Al3Co4La (R-3m)
functional: DFT-LDA
average DOS within approximately ±0.2 eV of the Fermi level: 0.625 states/eV per atom